Computed values

According to ωB97M-V/SMD//B3LYP-D4 with no outer waters, the aqueous [Ce(C2O4)(H2O)7]⁺ ion (capped square antiprismatic, doublet, ligand bound by 2 carboxyl O; ligand, in any protonation state: oxalate) has a highest occupied molecular orbital (HOMO) energy of -8.804 eV, an energy of the lowest unoccupied molecular orbital (which may be diffuse) of 0.323 eV, a continuum solvation energy of -592.4 kJ/mol and a dipole moment in the center-of-mass frame of 29.36 D. According to ωB97M-V/SMD//B3LYP-D4 with no outer waters, the aqueous [Sr(C6H6O7)(H2O)6] complex (dodecahedral, singlet, ligand bound by 2 carboxyl O, protonated at alcohol O and carboxyl O; ligand, in any protonation state: citrate) has a highest occupied molecular orbital (HOMO) energy of -9.705 eV, an energy of the lowest unoccupied molecular orbital (which may be diffuse) of 0.395 eV, a continuum solvation energy of -343.7 kJ/mol and a dipole moment of 38.47 D. According to ωB97M-V/SMD//B3LYP-D4 with no outer waters, the aqueous [Pb(C6H6O7)(H2O)5] complex (distorted pentagonal pyramidal, singlet, ligand bound by 1 carboxyl O, protonated at alcohol O and carboxyl O; ligand, in any protonation state: citrate) has a highest occupied molecular orbital (HOMO) energy of -10.052 eV, an energy of the lowest unoccupied molecular orbital (which may be diffuse) of 0.625 eV, a continuum solvation energy of -244.7 kJ/mol and a dipole moment of 25.10 D. At the ωB97M-V/SMD//B3LYP-D4 with no outer waters level, [VF(OH)3(H2O)]⁻ dissolved in water (trigonal bipyramidal, triplet) shows a highest occupied molecular orbital (HOMO) energy of -8.067 eV, an energy of the lowest unoccupied molecular orbital (which may be diffuse) of 0.784 eV, a continuum solvation energy of -323.2 kJ/mol and a dipole moment in the center-of-mass frame of 4.64 D. According to ωB97M-V/SMD//B3LYP-D4 with no outer waters, aqueous [In(C3H4N2)2(OH)(H2O)3]²⁺ (octahedral, singlet, ligand bound by 2 ring N, protonated at ring N ×2; ligand, in any protonation state: imidazole) has a highest occupied molecular orbital (HOMO) energy of -9.454 eV, an energy of the lowest unoccupied molecular orbital (which may be diffuse) of 0.213 eV, a continuum solvation energy of -783.8 kJ/mol and a dipole moment in the center-of-mass frame of 6.18 D. At the ωB97M-V/SMD//B3LYP-D4 with no outer waters level, Ce(C6H15NO3)(H2O)5³⁺ (aq) (capped square antiprismatic, doublet, ligand bound by 3 alcohol OH and 1 amine N, protonated at coordinated alcohol O ×3; ligand, in any protonation state: triethanolamine) shows a highest occupied molecular orbital (HOMO) energy of -9.218 eV, an energy of the lowest unoccupied molecular orbital (which may be diffuse) of 0.262 eV, a continuum solvation energy of -1650.2 kJ/mol and a dipole moment in the center-of-mass frame of 6.59 D. According to ωB97M-V/SMD//B3LYP-D4 with no outer waters, the [V(NH3)(H2O)5]²⁺ complex in water (octahedral, quartet) has a highest occupied molecular orbital (HOMO) energy of -7.750 eV, an energy of the lowest unoccupied molecular orbital (which may be diffuse) of 0.347 eV, a continuum solvation energy of -867.0 kJ/mol and a dipole moment in the center-of-mass frame of 2.64 D. At the ωB97M-V/SMD//B3LYP-D4 with no outer waters level, the aqueous [Ce(SO3)(H2O)7]⁺ ion (capped square antiprismatic, doublet, ligand bound by 2 O; ligand, in any protonation state: sulfite) shows a highest occupied molecular orbital (HOMO) energy of -8.794 eV, an energy of the lowest unoccupied molecular orbital (which may be diffuse) of 0.342 eV, a continuum solvation energy of -492.3 kJ/mol and a dipole moment in the center-of-mass frame of 20.22 D. At the ωB97M-V/SMD//B3LYP-D4 with no outer waters level, the aqueous [TaO(C5H7O2)2(OH)] complex (distorted octahedral, singlet, ligand bound by 4 carbonyl O; ligand, in any protonation state: acetylacetonate) shows a highest occupied molecular orbital (HOMO) energy of -9.282 eV, an energy of the lowest unoccupied molecular orbital (which may be diffuse) of 0.030 eV, a continuum solvation energy of -98.1 kJ/mol and a dipole moment of 14.07 D. At the ωB97M-V/SMD//B3LYP-D4 with no outer waters level, the aqueous [Ba(C2H4NO2)(H2O)8]⁺ ion (capped square antiprismatic, singlet, ligand bound by 1 carboxyl O; ligand, in any protonation state: glycinate) shows a highest occupied molecular orbital (HOMO) energy of -9.744 eV, an energy of the lowest unoccupied molecular orbital (which may be diffuse) of 0.272 eV, a continuum solvation energy of -352.5 kJ/mol and a dipole moment in the center-of-mass frame of 16.18 D. According to ωB97M-V/SMD//B3LYP-D4 with no outer waters, the [Pb(C3H4N2)2(H2O)4]²⁺ complex in water (distorted pentagonal pyramidal, singlet, ligand bound by 2 ring N, protonated at ring N ×2; ligand, in any protonation state: pyrazole) has a highest occupied molecular orbital (HOMO) energy of -9.629 eV, an energy of the lowest unoccupied molecular orbital (which may be diffuse) of 0.494 eV, a continuum solvation energy of -766.7 kJ/mol and a dipole moment in the center-of-mass frame of 7.11 D. At the ωB97M-V/SMD//B3LYP-D4 with no outer waters level, [As(C2O4)2(OH)2]⁻ dissolved in water (octahedral, singlet, ligand bound by 4 carboxyl O; ligand, in any protonation state: oxalate) shows a highest occupied molecular orbital (HOMO) energy of -10.673 eV, an energy of the lowest unoccupied molecular orbital (which may be diffuse) of 0.331 eV, a continuum solvation energy of -223.1 kJ/mol and a dipole moment in the center-of-mass frame of 8.38 D. According to ωB97M-V/SMD//B3LYP-D4 with no outer waters, aqueous [Mo(C2O4)(H2O)4]⁺ (octahedral, quartet, ligand bound by 2 carboxyl O; ligand, in any protonation state: oxalate) has a highest occupied molecular orbital (HOMO) energy of -8.863 eV, an energy of the lowest unoccupied molecular orbital (which may be diffuse) of 0.429 eV, a continuum solvation energy of -522.6 kJ/mol and a dipole moment in the center-of-mass frame of 24.44 D. According to ωB97M-V/SMD//B3LYP-D4 with no outer waters, the aqueous [Ru(HSO4)(H2O)5]⁺ ion (octahedral, singlet, ligand bound by 1 sulfuryl O, protonated at sulfuryl O; ligand, in any protonation state: sulfate) has a highest occupied molecular orbital (HOMO) energy of -8.397 eV, an energy of the lowest unoccupied molecular orbital (which may be diffuse) of 0.396 eV, a continuum solvation energy of -468.4 kJ/mol and a dipole moment in the center-of-mass frame of 23.42 D. According to ωB97M-V/SMD//B3LYP-D4 with no outer waters, Rh(C3H4N2)(H2O)5³⁺ (aq) (octahedral, singlet, ligand bound by 1 ring N, protonated at ring N; ligand, in any protonation state: pyrazole) has a highest occupied molecular orbital (HOMO) energy of -10.146 eV, an energy of the lowest unoccupied molecular orbital (which may be diffuse) of -0.766 eV, a continuum solvation energy of -1859.6 kJ/mol and a dipole moment in the center-of-mass frame of 11.88 D. At the ωB97M-V/SMD//B3LYP-D4 with no outer waters level, the aqueous [Ga(C10H13N2O8)(H2O)] complex (octahedral, singlet, ligand bound by 2 amine N and 3 carboxyl O, protonated at carboxyl O; ligand, in any protonation state: ethylenediaminetetraacetate) shows a highest occupied molecular orbital (HOMO) energy of -10.131 eV, an energy of the lowest unoccupied molecular orbital (which may be diffuse) of 0.708 eV, a continuum solvation energy of -237.4 kJ/mol and a dipole moment of 17.71 D. At the ωB97M-V/SMD//B3LYP-D4 with no outer waters level, the aqueous [Co(CH2N5)(OH)(H2O)4]⁺ ion (octahedral, singlet, ligand bound by 1 ring N; ligand, in any protonation state: 5-aminotetrazolate) (remark: a structure keeps a stray imaginary mode) shows a highest occupied molecular orbital (HOMO) energy of -8.962 eV, an energy of the lowest unoccupied molecular orbital (which may be diffuse) of -0.322 eV, a continuum solvation energy of -360.7 kJ/mol and a dipole moment in the center-of-mass frame of 11.72 D. According to ωB97M-V/SMD//B3LYP-D4 with no outer waters, [Ge(C6H5O7)]⁻ dissolved in water (distorted trigonal pyramidal, singlet, ligand bound by 1 alcohol O and 2 carboxyl O, protonated at carboxyl O; ligand, in any protonation state: citrate) has a highest occupied molecular orbital (HOMO) energy of -9.597 eV, an energy of the lowest unoccupied molecular orbital (which may be diffuse) of 1.003 eV, a continuum solvation energy of -228.0 kJ/mol and a dipole moment in the center-of-mass frame of 7.16 D. At the ωB97M-V/SMD//B3LYP-D4 with no outer waters level, the [Fe(C3H4N2)2(OH)(H2O)3]²⁺ complex in water (octahedral, sextet, ligand bound by 2 ring N, protonated at ring N ×2; ligand, in any protonation state: pyrazole) shows a highest occupied molecular orbital (HOMO) energy of -9.904 eV, an energy of the lowest unoccupied molecular orbital (which may be diffuse) of -1.563 eV, a continuum solvation energy of -773.1 kJ/mol and a dipole moment in the center-of-mass frame of 8.88 D. According to ωB97M-V/SMD//B3LYP-D4 with no outer waters, [Hf(C2H5O2)(OH)5]2- (solvent: water) (octahedral, singlet, ligand bound by 1 alcohol O, protonated at alcohol O; ligand, in any protonation state: ethylene glycol) has a highest occupied molecular orbital (HOMO) energy of -9.162 eV, an energy of the lowest unoccupied molecular orbital (which may be diffuse) of 0.900 eV, a continuum solvation energy of -859.2 kJ/mol and a dipole moment in the center-of-mass frame of 2.62 D. At the ωB97M-V/SMD//B3LYP-D4 with no outer waters level, the aqueous [Co(C2H2N3)(C2H3N3)(H2O)4]⁺ ion (octahedral, quartet, ligand bound by 2 ring N, protonated at ring N; ligand, in any protonation state: 1,2,4-triazole) shows a highest occupied molecular orbital (HOMO) energy of -9.393 eV, an energy of the lowest unoccupied molecular orbital (which may be diffuse) of 0.579 eV, a continuum solvation energy of -330.9 kJ/mol and a dipole moment in the center-of-mass frame of 10.99 D. At the ωB97M-V/SMD//B3LYP-D4 with no outer waters level, aqueous [Hf(C7H4O3)(OH)4]²⁻ (octahedral, singlet, ligand bound by 1 carboxyl O and 1 phenolic O; ligand, in any protonation state: salicylate) shows a highest occupied molecular orbital (HOMO) energy of -8.030 eV, an energy of the lowest unoccupied molecular orbital (which may be diffuse) of 0.866 eV, a continuum solvation energy of -792.8 kJ/mol and a dipole moment in the center-of-mass frame of 9.73 D.